DFT results

Compound & Space group & Functional & Result \\
\hline
NpPtBaO6 & P312 & r²SCAN & electrons per atom (filled shells, Np 5f) 3.6; band centre from the valence band top (filled shells, Np 5f) -1.66 eV; electrons per atom (filled shells, O 2p) 4.7; band centre from the valence band top (filled shells, O 2p) -3.04 eV \\
CuTlI2Br6 & P-1 & r2SCAN+rVV10 & electrons per atom (filled shells, Tl 6s) 1.6; band centre from the valence band top (filled shells, Tl 6s) -4.86 eV; electrons per atom (filled shells, Tl 6p) 1.2; electrons per atom (filled shells, Cu 3d) 9.5; band centre from the valence band top (filled shells, Cu 3d) -2.56 eV; electrons per atom (filled shells, I 5p) 4.7 \\
Au3Pd2Y & Imm2 & r²SCAN & electrons per atom (filled shells, Y 4d) 2.0; band centre from the Fermi level (filled shells, Y 4d) -3.20 eV; electrons per atom (filled shells, Pd 4d) 9.4; band centre from the Fermi level (filled shells, Pd 4d) -2.77 eV; electrons per atom (filled shells, Au 5d) 9.7; band centre from the Fermi level (filled shells, Au 5d) -4.64 eV \\
AlBiCa2O6 & P21/c & r²SCAN & electrons per atom (filled shells, Bi 6s) 0.9; band centre from the valence band top (filled shells, Bi 6s) -8.70 eV; electrons per atom (filled shells, Bi 6p) 1.2; band centre from the valence band top (filled shells, Bi 6p) -3.98 eV; electrons per atom (filled shells, Al 3p) 0.7; band centre from the valence band top (filled shells, Al 3p) -3.26 eV \\